Computed values

Within revPBE, PdNi$_3$GeSi [P3m1] (remark: doubtful: it includes the strain energy of another functional's geometry) is found to have a ΔH$_f$ of -0.34 eV per atom.
Within r2SCAN meta-GGA, InAuH2O4 [Pm] (remark: doubtful: it includes the strain energy of another functional's geometry) is found to have a ΔH$_f$ of -0.87 eV per atom.
Li2AgSn [Fm-3m] was studied in r2SCAN meta-GGA, where its ΔH$_f$ equals -0.28 eV per atom.
Mn3Ir2Al3 [P-6m2] was studied in SevenNet-0 (machine-learned potential), where its ΔH$_f$ equals -0.42 eV per atom.